First-principles data

transition-state theory on r2SCAN+rVV10 run on hydroxylated α-cristobalite SiO2(101) (single silanols, 4.9 OH/nm²), reaction In-O-H* + SiCl4 → In-O-SiCl3* + HCl (next cycle's ligand exchange; following O-H* + InMe3 → O-InMe2* + CH4 and then O-InMe2* + H2O → O-InMe(OH)* + CH4 and then O-InMe(OH)* + H2O → O-In(OH)2* + CH4; the grafted In is bonded to one O and one OH of the surface), simulation cell of area 1.63 nm² (remark: this method missed its lab check on barriers; a lower path may exist; other bonds change too; the starting surface has a lower form) finished: lg(r/s⁻¹) per vacant site for reaction from the gas phase at 100 °C and 1 Torr = 2.1, lg(r/s⁻¹) per vacant site for reaction from the gas phase at 200 °C and 1 Torr = 1.8, lg(r/s⁻¹) per vacant site for reaction from the gas phase at 300 °C and 1 Torr = 1.7, lg(r/s⁻¹) per vacant site for reaction from the gas phase at 400 °C and 1 Torr = 1.6, log10 of the rate constant of crossing the barrier from an intermediate in s⁻¹, 100 °C = -2.0, log10 of the rate constant of crossing the barrier from an intermediate in s⁻¹, 200 °C = 1.0